Crystal; Symmetry; System; Functional; Remark; Result
Zn2SbNi3O8; R-3m, no. 166; -; HSE06 hybrid DFT; not the ground state; magnetic moment 0.36 μB/atom
Zr6InSi; P-6m2; -; vdW-DF3-opt2; -; density of states within about 0.2 eV of the Fermi level 0.678 states/eV per atom
ordered In0.5Ga0.25Al0.25P; R3m, no. 160; +0.8% biaxial strain in the (0001) plane; PBE0; -; theoretical smallest direct gap 2.320 eV
hexagonal lanthanum(III) oxide; -; +3% shear strain between [1-100] and [0001]; r2SCAN meta-GGA; doubtful; electron effective mass 1.34 m_e
intermetallic HfMn3Mg8; P3m1, no. 156; -; r2SCAN meta-GGA; -; magnetic moment 0.89 μB/atom
potassium gold cadmium telluride KAuCdTe2; P2/c, no. 13; -; PET-MAD-S 1.6 (machine-learned potential); -; lowest optical phonon at the zone centre (negative if imaginary) 28.35 cm⁻¹
tantalum niobium silicide TaNb2Si6; I212121, no. 24; I212121 order with 33% unlike pairs; PET-MAD-S 1.6 (machine-learned potential); -; energy relative to the C222 order 0.014 meV/atom
intermetallic CuSnBi2; I-42d, no. 122; -; PET-OMAD-S (machine-learned potential); -; formation energy 0.24 eV/atom
B3Al4As6Sb; Imm2, no. 44; -; DFT (PBEsol); -; density of states within about 0.4 eV of the Fermi level 0.083 states/eV per atom
Hf2S2TeSe; Imm2; -; r2SCAN meta-GGA; -; density of states within about 0.4 eV of the Fermi level 0.067 states/eV per atom
Mg3Zn3S2Se4; P3m1, no. 156; at 4 GPa; WC; -; hole mass (harmonic mean over directions) 0.430 m_e
intermetallic Fe2NiSn; P4/mmm, no. 123; on the lattice of Ir2NiSn; LAK; -; "density of states within about 0.2 eV of the Fermi level 0.519 states/eV per atom; mean Fermi velocity 5.078 10⁵ m/s; spin polarisation near the Fermi level -40.89 %; largest spin moment on one atom 3.096 μB"
ordered Ba0.5Sr0.5Zr0.5Ti0.5O3; F-43m, no. 216; +3% uniaxial strain along [001]; rev-vdW-DF2; -; "energy relative to the unstrained cell 9.238 meV/atom; uniaxial stress, positive in tension 6.966 GPa"
AgSb2PSe2; I-4m2, no. 119; -; PBEsol+D3(BJ); -; theoretical band gap 0.00 eV
ordered GeSe0.5Te0.5; Cm, no. 8; -; r2SCAN+rVV10; -; "hole mass (harmonic mean over directions) 0.414 m_e; median energy of the optical transitions 2.872 eV"
AlAg3; Pm-3m; -; HSE06 hybrid DFT; -; "density of states within about 0.2 eV of the Fermi level 0.247 states/eV per atom; mean Fermi velocity 13.97 10⁵ m/s"